{"compound": "trivalent Si (one dangling bond, neighbors Ge, O and Si) near the interface between SiO2 and (001)-oriented Si0.5Ge0.5 epitaxially strained to Si", "system": "0.7 Å into the Si0.5Ge0.5 from interface 2, total charge -1, reaction: Si-H + H in a bond of the channel → bare Si + H2", "method": "r2SCAN", "remark": "one path at one site in one model; the bonds that change differ from those named; the products have a lower arrangement; the same calculation in HSE06 missed its lab check", "energy of the final state relative to the neutral dangling bond alone, H2 in the gas and an electron at the conduction edge of Si0.5Ge0.5 [eV]": 0.70}